am-Ga2O3, Ga atom (bonded to 5 O; 3.71 Å from the defect) at an O vacancy holding one H (charge -1; as H on metal; the missing O was bonded to 3 Ga; nearest metals Ga at 1.7 Å, Ga at 1.7 Å, Ga at 2.0 Å, Ga at 3.3 Å and Ga at 3.3 Å) by LAK on r²SCAN geometries (remark: such values missed their lab check; a learned potential made the glass; metals trap two of the electrons) -> C_Q (e²qQ/h) of ⁷¹Ga 19.8 MHz
amorphous Ga-Zn-O with Ga:Zn = 2:1, Ga atom (bonded to 5 O; 3.92 Å from the defect) at interstitial H (charge -1; as a hydroxyl; nearest metals Ga at 2.5 Å, Ga at 2.5 Å, Ga at 2.6 Å, Ga at 3.0 Å and Ga at 3.1 Å) by HSE06 on r²SCAN geometries (remark: such values missed their lab check; a learned potential made the glass; metals trap two of the electrons; includes a lasting rearrangement of the glass) -> C_Q (e²qQ/h) of ⁷¹Ga 11.4 MHz
amorphous In-Ga-Zn oxide (In:Ga:Zn = 1:4:1), Ga atom (bonded to 4 O at 1.84 to 1.92 Å), defect-free, quenched sample 5 by r²SCAN with semicore states (remark: such values missed their lab check; a learned potential made the glass) -> C_Q (e²qQ/h) of ⁷¹Ga 25.2 MHz
amorphous In-Ga-Zn oxide (In:Ga:Zn = 3:2:1), Ga atom (neighbours O at 1.83, 1.86 and 1.89 Å; H at 1.63 Å; nearest metal Zn at 3.22 Å; 1.63 Å from the defect) at an O vacancy holding one H (charge -1; as H on metal; the missing O was bonded to 1 In, 1 Ga and 1 Zn; nearest metals Zn at 1.9 Å, Ga at 1.9 Å, In at 2.2 Å, Ga at 3.2 Å and In at 3.7 Å) by DFT-r2SCAN (remark: such values missed their lab check; a learned potential made the glass; metals trap two of the electrons, and in HSE06 such forms are almost never as stable as charge +1) -> C_Q (e²qQ/h) of ⁷¹Ga 19.9 MHz, electric field gradient asymmetry parameter 0.61
In-Ga-Zn oxide (amorphous, 2:3:1 metal atomic ratio), Ga atom (bonded to 5 O; to 4 O without the defect; 3.69 Å from the defect) at an O vacancy with one H 2.9 Å away (charge -1; as H on metal; the missing O was bonded to 2 In and 2 Ga; the metals nearest to the vacant site are Zn at 0.9 Å, In at 2.2 Å, In at 2.4 Å, Ga at 2.6 Å and Zn at 3.4 Å) by DFT-r2SCAN (remark: such values missed their lab check; a learned potential made the glass; metals trap two of the electrons, and in HSE06 such forms are almost never as stable as charge +1) -> C_Q (e²qQ/h) of ⁷¹Ga -25.1 MHz, electric field gradient asymmetry parameter 0.89
In-Ga-Zn oxide (amorphous, 1:2:1 metal atomic ratio), Ga atom (bonded to 6 O; to 4 O without the defect; 3.71 Å from the defect) at an O vacancy holding two H (charge 0; as two H on metals; the missing O was bonded to 2 Ga and 1 Zn; nearest metals Ga at 1.7 Å, Zn at 2.6 Å, Ga at 2.6 Å, Ga at 3.1 Å and Ga at 3.1 Å) by DFT-r2SCAN (remark: such values missed their lab check; a learned potential made the glass; includes a lasting rearrangement of the glass) -> C_Q (e²qQ/h) of ⁷¹Ga -29.7 MHz, electric field gradient asymmetry parameter 0.31
amorphous Ga-Zn-O with Ga:Zn = 5:1, Ga atom (bonded to 4 O at 1.81 to 1.91 Å), quenched, defect-free, sample ID 7 by LAK on r²SCAN geometries (remark: such values missed their lab check; a learned potential made the glass) -> C_Q (e²qQ/h) of ⁷¹Ga -23.0 MHz
amorphous In-Ga-O with In:Ga = 1:2, Ga atom (bonded to 5 O at 1.86 to 2.10 Å), quenched, defect-free, sample ID 8 by r²SCAN with semicore states (remark: such values missed their lab check; a learned potential made the glass) -> C_Q (e²qQ/h) of ⁷¹Ga 25.8 MHz
In-Ga-Zn oxide (amorphous, 2:1:1 metal atomic ratio), Ga atom (neighbours O at 1.82, 1.82 and 1.94 Å; H at 1.63 Å; nearest metal In at 3.10 Å; 1.63 Å from the defect) at an O vacancy holding one H (charge +1; as H on metal; the missing O was bonded to 1 In and 2 Ga; nearest metals Ga at 1.7 Å, Ga at 2.2 Å, In at 2.3 Å, In at 3.0 Å and Zn at 3.4 Å) by DFT-r2SCAN (remark: such values missed their lab check; a learned potential made the glass; the sign means little, as η is near 1) -> C_Q (e²qQ/h) of ⁷¹Ga -20.3 MHz, electric field gradient asymmetry parameter 0.95
amorphous In-Ga oxide (In:Ga = 2:1), Ga atom (bonded to 5 O; 3.07 Å from the defect) at an O vacancy (charge 0; the missing O was bonded to 2 In and 1 Ga; nearest metals Ga at 1.6 Å, In at 1.9 Å, In at 2.6 Å, Ga at 3.1 Å and In at 3.6 Å) by LAK on r²SCAN geometries (remark: such values missed their lab check; a learned potential made the glass) -> C_Q (e²qQ/h) of ⁷¹Ga -11.9 MHz
In-Ga-Zn oxide (amorphous, 2:1:3 metal atomic ratio), Ga atom (bonded to 5 O; 2.66 Å from the defect) at an O vacancy with one H 3.6 Å away (charge -1; as H on metal; the missing O was bonded to 1 In, 2 Ga and 1 Zn; the metals nearest to the vacant site are Ga at 1.3 Å, In at 1.7 Å, Zn at 2.7 Å, Ga at 3.1 Å and Zn at 3.3 Å) by DFT-r2SCAN (remark: such values missed their lab check; a learned potential made the glass; metals trap two of the electrons, and in HSE06 such forms are almost never as stable as charge +1) -> C_Q (e²qQ/h) of ⁷¹Ga 25.2 MHz, electric field gradient asymmetry parameter 0.29
amorphous In-Ga-O with In:Ga = 1:1, Ga atom (bonded to 4 O; 2.94 Å from the defect) at an O vacancy with one H 4.3 Å away (charge -1; as H on metal; the missing O was bonded to 1 In and 2 Ga; the metals nearest to the vacant site are Ga at 1.6 Å, Ga at 1.7 Å, In at 1.8 Å, Ga at 2.7 Å and Ga at 4.2 Å) by LAK on r²SCAN geometries (remark: such values missed their lab check; a learned potential made the glass; metals trap two of the electrons, and in HSE06 such forms are almost never as stable as charge +1) -> C_Q (e²qQ/h) of ⁷¹Ga 9.9 MHz
In-Ga-Zn oxide (amorphous, 1:3:6 metal atomic ratio), Ga atom (bonded to 4 O; 3.66 Å from the defect) at an O vacancy holding one H (charge -1; as H on metal; the missing O was bonded to 1 Ga and 3 Zn; nearest metals Zn at 1.9 Å, Zn at 2.0 Å, Ga at 2.1 Å, Zn at 2.7 Å and Ga at 2.8 Å) by LAK on r²SCAN geometries (remark: such values missed their lab check; a learned potential made the glass; metals trap two of the electrons, and in HSE06 such forms are almost never as stable as charge +1) -> C_Q (e²qQ/h) of ⁷¹Ga 15.3 MHz
amorphous In-Ga-O with In:Ga = 1:5, Ga atom (bonded to 4 O; 2.38 Å from the defect) at an O vacancy (charge +2; the missing O was bonded to 3 Ga; nearest metals Ga at 1.4 Å, Ga at 2.2 Å, Ga at 2.4 Å, Ga at 3.4 Å and Ga at 3.5 Å) by DFT-r2SCAN (remark: such values missed their lab check; a learned potential made the glass; the structure isn't a minimum in HSE06; includes a lasting rearrangement of the glass) -> C_Q (e²qQ/h) of ⁷¹Ga 35.3 MHz, electric field gradient asymmetry parameter 0.23
amorphous Ga-Zn oxide (Ga:Zn = 1:2), Ga atom (bonded to 4 O; 2.36 Å from the defect) at an O vacancy holding one H (charge +1; as H on metal; the missing O was bonded to 2 Ga and 1 Zn; nearest metals Zn at 1.9 Å, Ga at 2.0 Å, Ga at 2.4 Å, Zn at 3.2 Å and Ga at 3.3 Å) by DFT-r2SCAN (remark: such values missed their lab check; a learned potential made the glass) -> C_Q (e²qQ/h) of ⁷¹Ga 24.2 MHz, electric field gradient asymmetry parameter 0.49
amorphous InGaZnO4 (cooled at 270 K/ps), Ga atom (bonded to 4 O; 3.23 Å from the defect) at interstitial H (charge -1; as a hydroxyl; nearest metals Zn at 2.3 Å, Zn at 2.4 Å, In at 3.0 Å, Ga at 3.0 Å and In at 3.0 Å) by DFT-r2SCAN (remark: such values missed their lab check; a learned potential made the glass; metals trap two of the electrons, and in HSE06 such forms are almost never as stable as charge +1) -> C_Q (e²qQ/h) of ⁷¹Ga -20.0 MHz, electric field gradient asymmetry parameter 0.53